Within PBEsol on HSE06 geometries, Ga on Al's site next to Ge on Al's site in α-Al2O3 in R-3c (charge 0, spin 1/2, about C3 symmetry, nucleus: Ga with 6 O at 1.90 to 2.05 Å, part of the defect, 2.79 Å from the atom with the most spin) (remark: this charge is never the stable one; the isotropic part lacks core polarization) is found to have a Fermi contact term for ⁶⁹Ga of -11.5 MHz and a b(⁶⁹Ga) (axial hf term, A∥ = a + 2b) of 0.55 MHz.
Within DD-PBE0 on HSE06 geometries, Pt on Ga's site in wurtzite GaN in P63mc (charge -1, spin 1, about C3v symmetry, nucleus: Ga with 4 N at 1.90 to 1.96 Å, 3.42 Å from the atom with the most spin, mean of 3 alike) (remark: the isotropic part lacks core polarization) is found to have a Fermi contact term for ⁶⁹Ga of -15.3 MHz and a b(⁶⁹Ga) (axial hf term, A∥ = a + 2b) of 0.58 MHz.
Within DD-PBE0 on HSE06 geometries, a lithium–lithium defect pair (Li$_\text{Ga}$–Li$_\text{i}$) in beta-Ga$_{2}$O$_{3}$ (charge 0, spin 1/2, on the Ga site with 4 O at a mean 1.84 Å, about C1 symmetry, nucleus: Ga with 6 O at 1.93 to 2.06 Å, 2.0 Å from the atom with the most spin) (remark: a lower, rearranged state exists; the isotropic part lacks core polarization) is found to have a Fermi contact term for ⁶⁹Ga of -62.4 MHz and a b(⁶⁹Ga) (axial hf term, A∥ = a + 2b) of 0.36 MHz.
Within PBEsol on HSE06 geometries, a tin substitutional on phosphorus in GaP (charge +1, spin 1, about C3v symmetry, nucleus: Ga with 3 P at 2.32 to 2.34 Å and 1 Sn at 2.64 Å, 2.64 Å from the atom with the most spin, mean of 3 alike) (remark: the ground state is unsure; the isotropic part lacks core polarization) is found to have a Fermi contact term for ⁶⁹Ga of 14.0 MHz and a b(⁶⁹Ga) (axial hf term, A∥ = a + 2b) of 17.2 MHz.
Within HSE06, interstitial Fe in zinc-blende GaAs in F-43m (charge +1, spin 3/2, about C3v symmetry, nucleus: Ga with 4 As at 2.39 to 2.50 Å and 1 Fe at 2.62 Å, 2.62 Å from the atom with the most spin) (remark: the isotropic part lacks core polarization) is found to have a Fermi contact term for ⁶⁹Ga of -20.4 MHz and a b(⁶⁹Ga) (axial hf term, A∥ = a + 2b) of -0.25 MHz.
A gallium–copper defect pair (Ga$_\text{Si}$–Cu$_\text{i}$) in α-quartz O$_{2}$Si in P3$_{2}$21, trigonal (charge -1, spin 1/2, about C1 symmetry, nucleus: Ga with 4 O at 1.77 to 1.85 Å, part of the defect, 2.82 Å from the atom with the most spin) was studied in HSE06 (remark: this charge is never the stable one; the isotropic part lacks core polarization), where its Fermi contact term for ⁶⁹Ga equals 7.04 MHz and its b(⁶⁹Ga) (axial hf term, A∥ = a + 2b) equals 0.27 MHz.
Ga on Zr's site next to Nb on Zr's site in monoclinic ZrO2 in P21/c (charge -1, spin 1/2, about C1 symmetry, nucleus: Ga with 5 O at 1.93 to 2.09 Å, part of the defect, 3.15 Å from the atom with the most spin) was studied in HSE06 (remark: the isotropic part lacks core polarization), where its Fermi contact term for ⁶⁹Ga equals 105 MHz and its b(⁶⁹Ga) (axial hf term, A∥ = a + 2b) equals 1.05 MHz.